Calculated properties

When neutral Te on the S site in Cd4SSe2Te (Amm2) (32-atom cell, chemical potentials of the pure elements) is calculated with MACE-MPA-0 (machine-learned potential), the formation energy is 0.22 eV.
We ran PET-OMat-S (machine-learned potential) on the neutral N interstitial in Ca3Ag2Al9 (C2/m) (28-atom cell, chemical potentials of the pure elements) and found that its formation energy is -1.01 eV.
We ran SevenNet-l3i5 (machine-learned potential) on a neutral vacant Cu site (site 2 of 2) in WPd5Cu4 (P4/mmm) (40-atom cell, chemical potentials of the pure elements) and found that its formation energy is 1.20 eV.
When the neutral O interstitial in SrNiCuSi (P-6m2) (32-atom cell, chemical potentials of the pure elements) is calculated with HSE06 (remark: doubtful: it includes the strain energy of another functional's geometry), the formation energy is -3.87 eV.